First-principles data

tetragonal Hf2MoCo6Al3 (P4/mmm) by GGA-PBEsol (remark: doubtful) -> formation energy -0.39 eV per atom
orthorhombic Ca4SiGeO8 (Cmmm) by WC (remark: doubtful: it includes the strain energy of another functional's geometry) -> formation energy -2.77 eV per atom
NiMoF6 (R-3) by GGA-PBEsol -> formation energy -2.13 eV per atom
tetragonal Co2WSi3 (P-4m2) by AM05 -> formation energy -0.45 eV per atom
tetragonal PbGeSi4N8 (I-4) by vdW-DF-cx -> formation energy -0.64 eV per atom
monoclinic HfVPt2S8 (P2/m) by rev-vdW-DF2 -> formation energy -0.82 eV per atom
SnHf2S2Se4 (P3m1) by rev-vdW-DF2 -> formation energy -1.10 eV per atom
rhombohedral Sr2PtNi3 (R-3m) by r²SCAN -> formation energy -0.22 eV per atom
triclinic C14H10Al2Cl4O4 (P-1) by DFT-LDA (remark: doubtful: it includes the strain energy of another functional's geometry) -> formation energy -0.65 eV per atom
orthorhombic In3Al2P2As3 (Imm2) by r²SCAN -> formation energy -0.47 eV per atom
cubic BaBi2 (Fd-3m) by HSE -> formation energy -0.65 eV per atom
orthorhombic Mn3AlB4 (Pmmm) by TM (remark: doubtful: it includes the strain energy of another functional's geometry) -> formation energy -0.47 eV per atom